| crystal | symmetry | system | method | remark | highest-frequency Γ mode without LO–TO splitting [cm-1] |
|---|---|---|---|---|---|
| WOF3 | Cmcm, no. 63 | +2.4% biaxial strain in the (100) plane, other dimensions held | rVV10 | without LO-TO splitting | 734 |